DFT results

Q: What does r²SCAN+rVV10//rev-vdW-DF2 give for the reaction Ru(CH2CHCHCH2)(PhEt)* + O* → Ru(cyclo[C(CH2CH2)CHCHCHCHCH])(CH2CHCHCH2)* + OH* on Ru(10-15) precovered with 5.9 O per nm² (1.69 nm² cell, PhEt: ethylbenzene) (remark: the same calculation in rev-vdW-DF2 missed its lab check on clean surfaces' barriers; the layer rearranges into a higher form than its reference, and a lower one may exist; the search may have missed a lower arrangement of the layer; the clean surface's cell may differ in width; the clean surface's value is doubtful; further bonds break past the saddle)?
A: The ΔETS relative to the clean surface (gas-phase reference for both) is 2.22 eV.